gaseous ZrCpF2⁺ (singlet, cation of: (cyclopentadienyl)difluorozirconium) was studied in ωB97X-D3(BJ), where its stockholder (Hirshfeld) charge on Zr equals 1.10 e, its Hirshfeld charge of the cyclopentadienyl ligand equals 0.35 e and its Hirshfeld charge q(F) per atom equals -0.22 e.
gaseous ZrHF⁺ (doublet, cation of: fluorohydridozirconium) was studied in ωB97X-D3(BJ), where its stockholder (Hirshfeld) charge on Zr equals 1.31 e, its stockholder (Hirshfeld) charge on H equals -0.13 e, its stockholder (Hirshfeld) charge on F equals -0.18 e, its Hirshfeld spin density on Zr equals 0.99, its Hirshfeld spin density on H equals 0.01 and its Hirshfeld spin density on F equals 0.00.
Within ωB97X-D3(BJ), gaseous ZrCl(NMe2)⁻ (doublet, anion of: chloro(dimethylamido)zirconium) is found to have a stockholder (Hirshfeld) charge on Zr of -0.21 e, a stockholder (Hirshfeld) charge on Cl of -0.39 e, a Hirshfeld group charge q(NMe₂) of -0.39 e, a Hirshfeld spin density on Zr of 0.97, a Hirshfeld spin density on Cl of 0.01 and a Hirshfeld spin population of the NMe2 group of 0.01.
gaseous ZrF4(NCMe)⁻ (doublet, anion of: (acetonitrile)tetrafluorozirconium) was studied in ωB97X-D3(BJ), where its stockholder (Hirshfeld) charge on Zr equals 0.77 e, its minimum Hirshfeld atomic charge q(F) equals -0.36 e, its highest q$_{Hirshfeld}$ among the F atoms equals -0.33 e, its Hirshfeld charge on the acetonitrile ligand equals -0.43 e, its Hirshfeld spin density on Zr equals 0.09 and its lowest Hirshfeld spin population on a single F atom equals 0.00.
gaseous ZrCl(OMe)3 (name: chlorotrimethoxozirconium) was studied in ωB97X-D3(BJ), where its stockholder (Hirshfeld) charge on Zr equals 0.81 e, its stockholder (Hirshfeld) charge on Cl equals -0.27 e and its Hirshfeld fragment charge of each methoxido ligand equals -0.18 e.
Within ωB97X-D3(BJ), gaseous ZrCp2Me⁺ (singlet, cation of: bis(cyclopentadienyl)(methyl)zirconium) is found to have a stockholder (Hirshfeld) charge on Zr of 0.68 e, a Hirshfeld charge of each Cp ring of 0.21 e and a methyl ligand Hirshfeld charge q(Me) of -0.10 e.
gaseous ZrClBr3 (name: tribromochlorozirconium) was studied in ωB97X-D3(BJ), where its stockholder (Hirshfeld) charge on Zr equals 0.53 e, its stockholder (Hirshfeld) charge on Cl equals -0.15 e and its Hirshfeld charge q(Br) per atom equals -0.12 e.
Within ωB97X-D3(BJ), gaseous ZrCpCl⁺ (doublet, cation of: chloro(cyclopentadienyl)zirconium) is found to have a stockholder (Hirshfeld) charge on Zr of 0.93 e, a Hirshfeld charge of the cyclopentadienyl ligand of 0.23 e, a stockholder (Hirshfeld) charge on Cl of -0.16 e, a Hirshfeld spin density on Zr of 0.88, a Hirshfeld spin on Cp of 0.12 and a Hirshfeld spin density on Cl of 0.01.